Computed values

| crystal | symmetry | theory | result |
|---|---|---|---|
| Ag2CdFe2S5 | Cc | r²SCAN | maximum local moment m_max 3.47 μ_B; magnetization 0.00 T; min(E_non-FM) − E_FM -357 meV per magnetic atom |
| rhombohedral La2TaReN6 | R3 | r2SCAN+rVV10 | magnetic moment 0.0 Bohr magnetons per atom |